Within r2SCAN+rVV10, C12H10Hg (space group P21/c) is found to have a ΔH_f of 0.08 eV atom⁻¹.
Zr4PTe5 (space group C2/m) was studied in r2SCAN+rVV10, where its ΔH_f equals -1.18 eV atom⁻¹.
Within r2SCAN+U, Cd5V3O(PO4)6 (space group C2/c) is found to have a ΔH_f of -2.33 eV atom⁻¹.
Re6CoPd (space group P-6m2) was studied in r2SCAN meta-GGA, where its ΔH_f equals -0.02 eV atom⁻¹.
the Sr-Pt-Ga-Al compound Sr2PtGa3Al4 (space group P-4m2) was studied in r2SCAN meta-GGA, where its ΔH_f equals -0.56 eV atom⁻¹.
Within r2SCAN meta-GGA, cobalt platinum germanide (CoPtGe2) (space group P21/m) is found to have a ΔH_f of -0.31 eV atom⁻¹.
Rb2PtI5 (space group Cmmm) was studied in r2SCAN+rVV10, where its ΔH_f equals -0.94 eV atom⁻¹.
Within r2SCAN+U+rVV10, CoAsO4 (space group C2/m) is found to have a ΔH_f of -1.25 eV atom⁻¹.
the Ba-Ca-Au-Bi compound BaCaAu4Bi2 (space group R-3m) was studied in r2SCAN+rVV10, where its ΔH_f equals -0.52 eV atom⁻¹.
the Cu-In compound Cu5In (space group P-62m) was studied in r2SCAN meta-GGA, where its ΔH_f equals 0.01 eV atom⁻¹.
Within r2SCAN meta-GGA, K2Al2O(OH)6 (space group Aea2) is found to have a ΔH_f of -1.91 eV atom⁻¹.
Within r2SCAN+rVV10, P (elemental phosphorus) (space group Pmna) is found to have a ΔH_f of 0.02 eV atom⁻¹. Experiment gives P (red) a formation enthalpy of -18.4 kJ/mol (298 K, relative to white phosphorus).